Computed values

formula	space group	system	functional	surface energy [J/m²]
(001) Ti₄NiIr₃ surface	I4/mmm	outermost layer a half layer of Ir, subsurface 2 Ti, NiIr, 2 Ti, 2 Ir and 2 Ti	r²SCAN	2.34
(101) TaW surface	Imma	outermost layer W, subsurface Ta	r²SCAN	3.55
(001) double perovskite Sr₂FeReO₆ surface	I4/m	outermost layer a half layer of Sr₂O₂, subsurface FeReO₄	r²SCAN	1.27
(101) Ti₂Ag surface	I4/mmm	outermost layer a half layer of Ag, subsurface Ti	r²SCAN	2.08
(101) Sc₃Zn₅ surface	I4/mmm	outermost layer a half layer of Zn, subsurface Zn and Sc	r²SCAN	1.51
(010) Sr₂CaReO₆ surface	P2₁/c	outermost layer O, subsurface O and Sr	r²SCAN	1.04
(101) ZrTi₂Al₄ surface	I4/mmm	outermost layer 2 Al, subsurface Ti	r²SCAN	1.80
(100) YRh₄B₄ surface	P4₂/nmc	outermost layer a half layer of Rh, subsurface B	r²SCAN	2.29
SnSbSe3	P21/m	(10-1) surface, ending in Se over Sb, Se, Se, Sn and Se	r2SCAN+rVV10	0.37
(112̄0) Cs₃Y₂Br₉ surface	R3̄c	outermost layer 2 Br, subsurface 2 Cs	r2SCAN+rVV10	0.18
(101̄0) Zr₆PdBi₂ surface	P6̄2m	outermost layer Zr, subsurface Bi	r²SCAN	1.44
(001) NdAg₂Ge₂ surface	I4/mmm	outermost layer a half layer of Ag, subsurface Ge	r²SCAN	1.00
(110) Sr₄FeSbO₈ surface	Cmmm	outermost layer a half layer of Fe, subsurface Sr	r2SCAN+U	1.18
Mg6GaGe2	Immm	(001) surface, ending in half a plane of Mg2Ga over Mg2Ge	r²SCAN	0.87
BaCaSn	Pnma	(101) surface, ending in BaSn over Ba	r²SCAN	0.58
(011) Ba₂RhPdIn₆ surface	Immm	outermost layer a half layer of Pd, subsurface Ba	r²SCAN	0.68